{"compound": "HfZrGe2O8", "space_group": "C2", "system": "neutral Hf-on-Ge antisite (site 1 of 2), 24-atom cell", "method": "DFT-r2SCAN", "computed widest gap near the Fermi level [eV]": 4.846, "computed gap between filled and empty levels [eV]": 4.846}
{"compound": "FeNiAs4", "space_group": "R-3m", "method": "PET-OMat-S (machine-learned potential)", "shear modulus (Hill average) [GPa]": 33.30, "Young's modulus (Hill average) [GPa]": 91.86, "elastic constant C11 [GPa]": 168.6, "elastic constant C12 [GPa]": 98.94, "elastic constant C13 [GPa]": 111.7, "elastic constant C33 [GPa]": 158.7}
{"compound": "GaAlP2 (gallium aluminum phosphide)", "space_group": "P3m1", "system": "(11-20) surface plane, 5.7 Å film", "method": "HSE06+D3(BJ)", "ionization energy [eV]": 6.2}
{"compound": "erbium orthotantalate(100) slab", "space_group": "I-4m2", "system": "8.0 Å film", "method": "DFT-PBEsol", "surface energy [J/m2]": 0.5}